DFT results

r²SCAN on r²SCAN+rVV10 geometries gives an F atom (in F4Mo; bonded to Mo; F-Mo 1.80 Å) of reacted MoF6 (split into F4Mo (on Hf and O) and 2 × F (on Hf)) on clean (001)-oriented monoclinic HfO$_{2}$ surface (coverage 0.95 per nm²) (remark: the surface is metastable, as it has a lower form; other products may be lower; less sure, as electrons probably drifted into a level that the hole pulls down) a Bader charge on F in the core-hole state, including the charge of the hole of 0.08 e and an increase in the adsorbate's Bader electron population with the core hole (an overestimate of the charge transfer) of 0.44.
DFT (r2SCAN) gives the fluorine-yttrium pair (F$_\text{O}$–Y$_\text{Hf}$) in zircon-type hafnium orthosilicate (charge 0, atom: F with 1 Si at 1.66 Å, 1 Y at 2.32 Å and 1 Hf at 2.47 Å, part of the defect) a ground-state Bader charge of F of -0.87 e.
rev-vdW-DF2 predicts that the inward-diffusion transition state of F at the ferromagnetic Co(0001) surface (2.1 F atoms/nm², between its most stable site up to 2.15 Å deep and that 2.15 to 4.3 Å deep) has a Bader charge of the fluorine atom of -0.72 e.
r²SCAN on r²SCAN+rVV10 geometries predicts that an F atom (in C5H2F5O2; bonded to C, and to Al of the surface) of reacted hexafluoroacetylacetone (enol) (split into C5H2F5O2 (on Al and N) and F (on Al)) on clean (10-10)-oriented AlN surface (coverage 1.08 per nm²) (remark: other products may be lower) has a Bader charge on F in the ground state of -0.70 e, a Bader charge on F in the core-hole state, including the charge of the hole of 0.00 e and an increase in the adsorbate's Bader electron population with the core hole (an overestimate of the charge transfer) of 0.18.
r²SCAN on r²SCAN+rVV10 geometries predicts that an F atom (bonded to W, and to Ta of the surface; F-W 2.10 Å, F-surface Ta 2.13 Å; one of 4 alike) of intact adsorbed WF6 on TaN(100) (cubic, clean, distorted) (coverage 0.65 per nm²) (remark: the thin slab distorts; the surface is metastable, as it has a lower form; a lower magnetic state wasn't used; a bond of the surface opens) has a Bader charge on F in the ground state of -0.71 e, a Bader charge on F in the core-hole state, including the charge of the hole of -0.03 e, an increase in the adsorbate's Bader electron population with the core hole (an overestimate of the charge transfer) of 0.53 and a full span of initial-state F 1s XPS shifts within the set of like atoms (highest − lowest) of 0.68 eV.
DFT (r2SCAN) gives the fluorine-silicon pair (F$_\text{O}$–Si$_\text{Ge}$) in quartz-type germanium oxide (charge +1, atom: F with 1 Si at 1.59 Å, part of the defect) a ground-state Bader charge of F of -0.85 e.
r²SCAN on r²SCAN+rVV10 geometries predicts that an F atom (bonded to Mo; 3.0 Å above the adsorbate-free surface's top heavy atom) of intact adsorbed MoF6 on clean CoSi$_{2}$(111) with the surface stacking sequence Si/Co/Si (coverage 0.91 per nm²) (remark: partly dissociated, with a bond stretched by over 18%; at best metastable, as a reacted form is lower) has a Bader charge on F in the ground state of -0.59 e, a Bader charge on F in the core-hole state, including the charge of the hole of 0.02 e and an increase in the adsorbate's Bader electron population with the core hole (an overestimate of the charge transfer) of 0.84.
r²SCAN on r²SCAN+rVV10 geometries gives an F atom (in CHF; bonded to C) of reacted CHF3 (split into CHF (on N) and 2 × F (on Si)) on bare β-Si$_{3}$N$_{4}$ (0001) surface (coverage 0.67 per nm²) (remark: the surface is metastable, as it has a lower form; other products may be lower) a Bader charge on F in the ground state of -0.65 e.